Computed values

| crystal | case | method | zero-point correction to the activation barrier (from the adsorbed state) [eV] | zero-point correction to the transition-state energy (relative to the separated reactants) [eV] | zero-point correction to the adsorption energy before reaction [eV] | zero-point correction to the reaction energy (from the separated reactants to the separated products) [eV] |
|---|---|---|---|---|---|---|
| H-covered Si(001)-2×1 | reaction Si3H8(g) + H* → SiH3* + Si2H6(g) (exchange with a surface group; the molecule's Si atom gives one of its own H atoms to the leaving group, and takes the surface's) at a surface Si atom, 2.36 nm² cell | r2SCAN+rVV10 | -0.05 | -0.01 | 0.04 | 0.00 |
| α-cristobalite SiO2(101) with 4.9 F per nm² | ligand transfer F* + Si(CH3)3(NMe2) → NMe2* + SiF(CH3)3, which hands NMe2 to a top Si atom (originally bonded to 3 O and 1 F), 1.63 nm² cell | r2SCAN+rVV10 | -0.03 | -0.03 | 0 | 0.00 |